MACE-MPA-0 (machine-learned potential) gives Ga3InO6 in Cm a formation energy of -1.85 eV per atom.

PET-OMat-S (machine-learned potential) gives Sn3Ge4Se7 in C2/m a frequency of the lowest Γ-point optical mode (negative values denote imaginary frequencies) of -81.50 cm-1.

AM05 gives FeScS3 in Pm-3m a computed bandgap energy of 0.00 eV.

PBE predicts that Ti2ZrPb3O9 in Pm ((001) plane strained biaxially by +1.2%) has a direction-averaged hole mass mh (harmonic mean) of 0.519 m_0.